Calculated properties

When C at an interstitial site in gallium monoarsenide (GaAs) (minimum-energy configuration at every charge state) is calculated with DD-r2SCAN (remark: the spin is unsure), the relaxation volume in charge state 0 is 14.3 Å³, the minimum dE_f/dε over defect orientations for biaxial tensile strain in the (001) plane, charge state 0 is -134 meV/%, the biaxial strain coefficient of the defect formation energy ((001) plane, tensile positive), highest value over all orientations, charge state 0 is 38 meV/%, the lowest slope of formation energy vs. tensile strain among defect orientations, uniaxial stress along [110], charge 0 is -66 meV/% and the strain sensitivity of the defect formation energy under [110] uniaxial tensile stress, signed maximum over orientations (q = 0) is 59 meV/%.
We ran r2SCAN meta-GGA on the S-Ta pair (S_O–Ta_Hf) in monoclinic hafnium(IV) oxide (minimum-energy configuration at every charge state) (remark: not checked against measurements) and found that its relaxation volume in charge state 0 is 2.3 Å³.
We ran HSE06 hybrid DFT on the Al-B pair (Al_Si–B_Si) in zinc-blende carborundum (minimum-energy configuration at every charge state) (remark: not checked against measurements) and found that its ΔV_rel (q = -1, E_F = E_V) is -2.6 Å³, its relaxation volume ΔV_rel of the -1 charge state, Fermi energy at the conduction band edge is -2.2 Å³, its biaxial strain coefficient of the defect formation energy ((001) plane, tensile positive), lowest value over all orientations, charge state -1, Fermi energy at the valence-band edge is 47 meV/%, its maximum dE_f/dε over defect orientations for biaxial tensile strain in the (001) plane, q = -1, E_F at the VBM is 56 meV/%, its lowest slope of formation energy vs. tensile strain among defect orientations, uniaxial stress along [110], charge -1, Fermi level at the valence band maximum is 9 meV/% and its max ∂E_form/∂ε for [110] uniaxial stress, tension positive, maximum taken over orientations, charge state q = -1, ε_F = VBM is 50 meV/%.